First-principles data

[hybrid DFT (HSE06)] Cu2 S4 Si1 Sr1 in P-42c, pressurized to 6 GPa: relative change in volume ΔV/V0 = -7.928 %
[rVV10] C14H24N2NiO15P4 in C2/c, pressurized to 2 GPa: relative change in volume ΔV/V0 = -7.008 %